Calculated properties

1. NaAg2SbO4 (P4122): DFT-r2SCAN bulk modulus B0 81 GPa
2. Cd₃TeSe₂ (P3m1, #156): r²SCAN+rVV10 ΔEf -0.64 eV/atom
3. Tl₃PaF₈ (I4/mcm, #140): PBE0 net magnetization 0.00 μB per atom
4. NaTi₂TaN₄ (R3m, #160): DFT-r2SCAN theoretical density 6.94 g cm⁻³, E_coh 6.14 eV/atom, density of states at the Fermi energy 0.187 per eV per atom